Simulation summary

CdRh2O4 in Fd-3m | r2SCAN, on the structure from r2SCANh | optical relative permittivity at the r²SCAN level: 7.44